DFT results

Task: estimate the PET-OMat-S (machine-learned potential) result for the neutral point defect Ru_Th in ThRu2Ge2 (space group I4/mmm) (25-atom supercell, elemental reference states).
Answer: E_form 4.8 eV